Calculated properties

Crystal; Space group; Case; Theory; Result
EuZrI6; No. 15; Eu-151 Moessbauer spectrometry; r2SCAN+rVV10; "chemical isomer shift of europium with respect to EuF3 -11.2 mm/s; Eu quadrupole interaction eQV_zz 3.22 mm/s; Eu-site Vzz 2.56 ×10²¹ V/m²; ηQ(Eu) 0.47"
RuBr3; No. 59; -; r2SCAN+SOC; r²SCAN energy gap with spin-orbit interaction 0.16 eV
BaRhP; No. 198; -; r2SCAN; E_form -1.13 eV per atom
Hf2CrNi; No. 123; -; r2SCAN; "Fermi-level density of states g(EF) in the presence of SOC 0.82 per eV per atom; cohesion energy calculated with SO coupling 5.16 eV per atom"
Ca4In3Ge; No. 25; -; r2SCAN; "C_abs/V of a small sphere in water (400–700 nm) 22 μm²/μm³; C_abs/V of a small sphere in water (700–1350 nm) 6.2 μm²/μm³"
NbMn3B2; P6/mmm; -; r2SCAN; "lightness in the CIE L*a*b* color space 77; CIELAB red-green coordinate a* 4; CIE b* 1; CIELAB chroma C* 4"
Sr2Pd6Si; No. 166; -; r2SCAN; DOS at EF 0.23 per eV per atom
La2Rh2In; No. 127; -; r2SCAN; "average Bader charge of La 1.35 e; average Bader charge of Rh -1.20 e; average Bader charge of In -0.31 e"
Y3Co4; No. 71; -; r2SCAN; "C44 42.1 GPa; C55 36.8 GPa; C66 38.8 GPa"
C17H15ClO2S; No. 2; -; r2SCAN+SOC; "VB spin splitting 0.00 meV; valence-band spin-splitting constant 0.00 eV Å; magnitude of the conduction-band spin splitting 0.00 meV; SOC-induced spin-splitting parameter α (conduction band) 0.00 eV Å"
Zr2SiAs3; No. 115; -; r2SCAN; "first-neighbor distance r(Si–As) 2.59 angstrom; first-neighbor distance r(Zr–As) 2.78 angstrom"
Cu3Co(PO4)4; Pm; -; r2SCAN+U; "Co-site Vzz -15.4 ×10²¹ V/m²; ηQ(Co) 0.94; absolute value of eQV_zz/h at the cobalt nucleus 157 MHz; highest nuclear quadrupole resonance frequency of cobalt 30.4 MHz"
HfTcSn; No. 139; -; r2SCAN; DOS at EF 0.36 per eV per atom
Rb2Pt(CN)4; No. 74; -; r2SCAN; electron band mass 0.71 mₑ
La3CuAl3Sn2; P-62m; -; r2SCAN; "free-carrier plasma energy without interband screening 2.94 eV; minimum unscreened plasma energy over polarizations 2.60 eV; ħω of the lowest plasmon 12.97 eV; absorptance averaged over the solar spectrum in the opaque limit 44 %; visible light transmittance of a 10 nm film 19 %; hyperbolic spectral bandwidth Δ(ħω) 0.00 eV"
CoTi3Sn2(PO4)6; No. 1; -; r2SCAN+U; Co magnetic moment 2.61 Bohr magnetons
BaAu3Si; No. 160; -; r2SCAN; "free-carrier plasma energy without interband screening 4.73 eV; minimum unscreened plasma energy over polarizations 4.63 eV; ħω of the lowest plasmon 11.07 eV; localised surface plasmon Q factor (−ε1/ε2) for 633 nm light 0.45; absorptance averaged over the solar spectrum in the opaque limit 46 %; visible light transmittance of a 10 nm film 44 %"
TlCaPO4; No. 11; -; r2SCAN+rVV10; "Tl-site Vzz 8.95 ×10²¹ V/m²; ηQ(Tl) 0.01; Ca-site Vzz 2.17 ×10²¹ V/m²; ηQ(Ca) 0.76; absolute value of eQV_zz/h at the calcium nucleus 2.14 MHz; highest nuclear quadrupole resonance frequency of calcium 0.430 MHz"
Sr3CaPa2N6; No. 12; -; r2SCAN; "average Bader charge of Sr 1.43 e; average Bader charge of Ca 1.46 e; average Bader charge of Pa 2.48 e; average Bader charge of N -1.79 e"
Tl5AsS4; C2/m; -; r2SCAN+rVV10; "first-neighbor distance r(As–S) 2.61 angstrom; first-neighbor distance r(Tl–S) 2.82 angstrom"
Y5In2Sn; I4/mcm; -; r2SCAN; bulk modulus under hydrostatic loading 56.3 GPa
La2YAs2; No. 127; -; r2SCAN+rVV10; "Drude plasma energy ħΩ_p 2.41 eV; root-mean-square Fermi velocity 2.78 ×10⁵ m/s; ρ0λ product 25.9 ×10⁻¹⁶ Ω m²; smallest intraband plasma frequency 2.23 eV; maximum Drude plasma frequency 2.74 eV; resistivity scaling figure of merit ρλ for the best axis 20.4 ×10⁻¹⁶ Ω m²"
KLiPu2S4; No. 63; -; r2SCAN; E_form -1.95 eV per atom
Ag2Au6Sn; No. 12; -; r2SCAN; "Drude plasma energy ħΩ_p 6.34 eV; root-mean-square Fermi velocity 11.0 ×10⁵ m/s; ρ0λ product 13.9 ×10⁻¹⁶ Ω m²; smallest intraband plasma frequency 5.75 eV; maximum Drude plasma frequency 6.72 eV; resistivity scaling figure of merit ρλ for the best axis 12.6 ×10⁻¹⁶ Ω m²"